| compound | case | method | remark | average change in bond vectors upon doping, cation layer 7 counted from the polarization-positive face [Å] |
|---|---|---|---|---|
| a free-standing (0001) film of 7 cation layers cut from wurtzite (P63mc) AlN | 2×2 cell, with 3 × (OH⁻ added on the positive face and H⁺ added on the negative face), doped with 1 La for Al per 33 Å² cell, dopants in the outermost cation layer at the polarization's positive face | r2SCAN+rVV10 | not checked against measurements; includes a lasting rearrangement of the host | 0.00 |
| a free-standing (0001) film of 7 cation layers cut from wurtzite (P63mc) AlN | 2×2 cell, with 3 × (OH⁻ added on the positive face and H⁺ added on the negative face), doped with 1 Ga for Al per 33 Å² cell, dopants in the middle layers | r2SCAN+rVV10 | not checked against measurements | 0.00 |